[SOGGA] YbNi5 (#191), substitutional Co on the Ni site (8-fold site), substitution level 1/30 (remark: 4f moments left out): DOS near EF (about ±0.4 eV) = 1.438 states/eV per atom, spin polarisation near the Fermi level = -38.88 %, total magnetization of the cell = 13.89 μB, largest atomic spin magnetic moment = 1.607 μB